Simulation summary

* 0.25 ML O(fcc)/Ir(111)-(2×2), surface Ir atom (bonded to 9 Ir, and to C of the adsorbate; 1.2 Å below the adsorbate-free surface's top heavy atom) beside intact adsorbed CH3, adsorption density 0.98 nm⁻²: r2SCAN on r2SCAN+rVV10 geometries ground-state q_Bader(Ir) 0.08 e, Ir Bader charge (core-hole state, incl. hole charge) -0.11 e
* CoSi2 (Fm-3m), Ir migration by the interstitial mechanism: r²SCAN QTAIM (Bader) net atomic charge of Ir at the saddle point -1.53 e, μ(Ir) at the transition state 0.01 μ_B, relaxation volume at the saddle point 17.9 Å3, minimum Ir-Si distance at the transition state 2.34 Å, minimum Ir-Co distance at the transition state 2.64 Å